Computed values

## Sn4GeSe5 (I4)
HSE06 hybrid DFT results
calculated smallest direct gap: 0.54 eV
bandgap calculated with spin–orbit coupling (SOC): 0.35 eV
calculated direct gap Eg,dir with spin-orbit coupling included: 0.35 eV

## Zn8AgY3 (R3m)
r2SCAN meta-GGA results
ρλ along the worst axis: 25.4 ×10⁻¹⁶ Ω m²

## Al2SrH8 (C2/m)
r2SCAN meta-GGA results
energy above the convex hull: 41 meV atom⁻¹
cohesive energy (E_coh): 2.76 eV atom⁻¹
density ρ: 1.90 g/cc

## Cu3Ca2 (Cmce)
r2SCAN meta-GGA results
interband ε2 at 0.5 eV: 79
interband ε2 at 0.75 eV: 48
interband ε2 at 1 eV: 29
interband ε2 at 1.25 eV: 22
interband ε2 at 1.5 eV: 15
interband ε2 at 2 eV: 7.9

## CoMnYC2 (I-4m2)
r2SCAN meta-GGA results
ε1 at 633 nm: 1.1
imaginary relative permittivity (2nk) at 633 nm: 17

## TaZr3C4 (Pm-3m)
r2SCAN meta-GGA results
average Zr Bader charge: 2.01 e
average Ta Bader charge: 1.98 e
average C Bader charge: -2.00 e

## CaSrSi (P-62m)
r2SCAN meta-GGA results
average Sr Bader charge: 1.30 e
average Ca Bader charge: 1.28 e
average Si Bader charge: -2.58 e

## Ga6AuY (P4/mmm)
r2SCAN meta-GGA results
position of the reflectivity dip: 560 nm
dip reflectivity R_dip: 61 %

## ZnPd6Ti5 (Immm)
r2SCAN meta-GGA results
average Ti Bader charge: 1.30 e
average Pd Bader charge: -1.12 e
average Zn Bader charge: 0.19 e

## InAgRbF6 (C2)
HSE06 hybrid DFT results
calculated smallest direct gap: 2.91 eV

## C12H17KO (P21)
r²SCAN+rVV10 results
effective mass of electrons: 3.50 m0

## WPbBa2O6 (C2/m)
r²SCAN shifted to the HSE06 gap results
refractive index along the b axis at 589 nm: 2.36
n(589 nm) at 25° from the a axis: 2.36
index of refraction at 589 nm for light polarized 59° from the c-axis: 2.38

## ReNdLi2N4 (Pmn21)
HSE06 hybrid DFT results
remark: 4f levels left out
calculated smallest direct gap: 3.23 eV
bandgap calculated with spin–orbit coupling (SOC): 3.21 eV
calculated direct gap Eg,dir with spin-orbit coupling included: 3.21 eV

## olivine-type Mg2GeSe4
r2SCAN meta-GGA results
dE_g/dP: -15.4 meV/GPa
calculated band gap volume deformation potential: 0.73 eV
calculated volume deformation potential of the minimum direct band gap: 0.99 eV
bulk modulus B: 47.3 GPa

## Ni2O5S (I41/amd)
r²SCAN+U results
effective mass of electrons: 6.10 m0

## Cu6Zr2Mg (P6/mmm)
r2SCAN meta-GGA results
principal component of the electric field gradient at the magnesium site: -0.48 ×10²¹ V/m²
Mg-site field-gradient asymmetry parameter: 0.00
magnitude of e²qQ/h at the Mg site: 2.29 MHz
position of the highest-frequency peak in the magnesium NQR spectrum: 0.687 MHz
principal component of the electric field gradient at the zirconium site: 6.63 ×10²¹ V/m²
Zr-site field-gradient asymmetry parameter: 0.00